Computed values

compound, symmetry, system, method, remark, electron work function [eV], experiment
CuPdSn2, "Pnnm, #58", "(010) slab, film 14.1 angstroms in thickness", PBE, -, 4.3, -
orthorhombic Ca2Ge, -, "(010) slab, film 4.8 angstroms in thickness", r2SCAN, doubtful, 2.1, -
Al4Ti, "Immm, #71", "(001) slab, film 14.0 angstroms in thickness", LDA, -, 4.7, -
hcp Pd, -, "(0001) slab, film 4.6 angstroms in thickness", PBE, -, 5.2, Pd (Fm-3m): work function 4.98 eV (average value)
InLiO, P4/mmm, "(110) surface, 8.3 Å film", PBE, -, 3.9, -
S2Sn, "Pa-3, #205", "(110) slab, film 9.0 angstroms in thickness", PW91, -, 5.5, "S2Sn (phase not stated): work function 4.81 eV (single crystal, 300 K, slight surface contamination, photoemission)"
CNNb2, "Pmmn, #59", "(001) slab, film 18.8 angstroms in thickness", r2SCAN, -, 3.4, -
MnP-type PtSi, -, "(100) slab, film 14.0 angstroms in thickness", PBEsol, -, 5.1, PtSi (Pnma): work function 4.97 eV